1. orthorhombic GaNi<sub>5</sub>Ir<sub>2</sub> (Fmmm), (110) surface, 4.2 Å thick film: DFT-PBEsol total magnetic moment per atom 0.33 Bohr magnetons per atom
2. Fe2Pd8Al (C2/m), (100) surface, 19.8 Å film: DFT-PBEsol total magnetic moment per atom 0.73 Bohr magnetons per atom
3. Cs2TlRuF6 (Fm-3m): r²SCAN+D3(BJ)-ATM total magnetic moment per atom 0.10 Bohr magnetons per atom
4. Co3Ni (Pmmn): DFT (r2SCAN) total magnetic moment per atom 1.51 Bohr magnetons per atom
5. cubic PuTe (Fm-3m), (110) surface, 6.5 Å thick film: DFT (LDA) total magnetic moment per atom 2.99 Bohr magnetons per atom
6. rhombohedral CrRbSe<sub>2</sub> (R3m), (11-20) surface, 5.7 Å thick film: DFT-PBEsol total magnetic moment per atom 0.58 Bohr magnetons per atom
7. L12 Ni<sub>3</sub>Pt (Pm-3m): DFT-PBEsol total magnetic moment per atom 0.60 Bohr magnetons per atom; vs measured: saturation moment per atom 0.38 μB (Cu3Au type (L1_2), ordered, annealed, ordered; extrapolated to 0 K)
8. Sn2MnTe4 (C2/m), (100) surface, 13.5 Å film: hybrid DFT (HSE06) total magnetic moment per atom 0.62 Bohr magnetons per atom
9. trigonal RhTaBaO<sub>6</sub> (P312), (11-20) surface, 5.3 Å thick film: DFT (r2SCAN) total magnetic moment per atom 0.00 Bohr magnetons per atom
10. Co2AlSi, (110) film, about 8 Å thick (on the ordered crystal's own axes), with Zn for the outermost Al: HISS total magnetic moment per atom 0.47 Bohr magnetons per atom
11. MgMnAu2 (P4/mmm), (110) surface, 6.8 Å film: mBEEF total magnetic moment per atom 1.15 Bohr magnetons per atom
12. FeSr<sub>2</sub>BaO<sub>5</sub>, (010) surface slab, film thickness ~12 Å, plane indexed on the ordered lattice, S replacing the outermost O atoms: DFT-PBEsol total magnetic moment per atom 0.44 Bohr magnetons per atom
13. cubic W<sub>3</sub>Fe (Fm-3m), (110) surface, 8.7 Å thick film: rVV10 total magnetic moment per atom 0.36 Bohr magnetons per atom
14. tetragonal NiFe<sub>2</sub>As (I4/mmm), (100) surface, 7.0 Å thick film: TM total magnetic moment per atom 1.46 Bohr magnetons per atom
15. trigonal AlCo (P3m1), (11-20) surface, 5.3 Å thick film: HSE03 total magnetic moment per atom 0.90 Bohr magnetons per atom
16. tetragonal Fe<sub>2</sub>Sr<sub>2</sub>BaO<sub>6</sub> (I4/mmm), (101) surface, 7.6 Å thick film: DFT-PBEsol (remark: not the ground state) total magnetic moment per atom 0.79 Bohr magnetons per atom